Computed values

- gas-phase dissociative electron attachment e⁻ + AlH2(OMe) → AlH(OMe)⁻ + H: r2SCAN-D4//ωB97X-D3(BJ) (remark: not checked against measurements) thermochemical reaction threshold ΔE(0 K) 2.42 eV
- reaction Ru(acac)3(g) + 3/2 Al(CH3)3(g) → Ru(s) + 3/2 Al(acac)(CH3)2(g) + 15/4 C2H4(g) + 3/2 CO2(g), acac: acetylacetonate: ωB97M-V with measured sublimation enthalpies (remark: this method missed its lab check) reaction enthalpy ΔH at T = 298 K -2.05 eV